{"formula": "SbF3", "sg": "Ama2", "case": "at 0.5 GPa", "xc": "GW (G0W0@PBEsol)", "calculated min. direct gap [eV]": 7.295}
{"formula": "Mg2SSe", "sg": "R-3m", "case": "under biaxial strain of -1% in the (0001) plane", "xc": "evGW0@r2SCAN", "calculated min. direct gap [eV]": 4.485}
{"formula": "Ga2InP3", "sg": "Cmc2_1", "xc": "PBEsol+D3", "calculated min. direct gap [eV]": 1.170}
{"formula": "KLaO2", "sg": "R-3m", "xc": "DFT-LDA", "calculated min. direct gap [eV]": 3.485}
{"formula": "Ca2AsF", "sg": "Pmmn", "xc": "HSE06 hybrid DFT", "calculated min. direct gap [eV]": 1.775}
{"formula": "Al5InAs6", "sg": "C222", "xc": "DD-RSH-CAM", "calculated min. direct gap [eV]": 2.199}
{"formula": "Al3GaN2P2", "sg": "Pm", "case": "uniaxial strain ε = +4.5% along [001]", "xc": "DFT-LDA", "calculated min. direct gap [eV]": 0.478}
{"formula": "RbK4CuSb2", "sg": "R-3m", "xc": "DD-PBE0", "calculated min. direct gap [eV]": 1.831}
{"formula": "In2CuAuO4", "sg": "P-6m2", "xc": "HSE06 hybrid DFT", "calculated min. direct gap [eV]": 2.563}
{"formula": "CZTSe (Cu2ZnSnSe4)", "sg": "I-42m", "case": "under biaxial strain of +2% in the (110) plane", "xc": "HSE06 hybrid DFT", "calculated min. direct gap [eV]": 0.476, "experiment": "unstrained Cu2ZnSnSe4 (kesterite, I-4): band gap 1.0 eV (approximate value)"}
{"formula": "AlGa3AsSb3", "sg": "Pmm2", "xc": "HSE06 hybrid DFT", "calculated min. direct gap [eV]": 0.943}
{"formula": "zinc orthotitanate (Zn2TiO4)", "sg": "Fd-3m", "case": "using the Zn2HfO4 cell parameters", "xc": "r2SCAN+rVV10", "calculated min. direct gap [eV]": 3.747, "experiment": "unstrained Zn2TiO4 (cubic inverse spinel, Fd-3m): optical gap 3.44 eV (direct Tauc plot, phase assigned within multiphase powder, diffuse reflectance Tauc plot)"}